{"formula": "tetragonal TaO2 (110)/rhombohedral KPrS2 (0001) Schottky contact", "xc": "r²SCAN+rVV10 with HSE06 band edges", "remark": "this method failed a lab check: a barrier's change between two metals on one substrate; 4f levels left out", "electron injection barrier [eV]": 2.75, "hole injection barrier [eV]": 0.32}
{"formula": "Au–CdTe (110) interface", "xc": "r²SCAN with HSE06 band edges", "remark": "this method failed a lab check: a barrier's change between two contacts on one III–V crystal; this method failed a lab check: a barrier's change between two nitrides or other such compounds on Si or Ge", "electron injection barrier [eV]": 0.31, "hole injection barrier [eV]": 0.93, "experiment": "Au on CdTe: Schottky barrier for electrons 0.86 eV (300 K, n-type, highest reported value), Schottky barrier for holes 0.73 eV (p-type)"}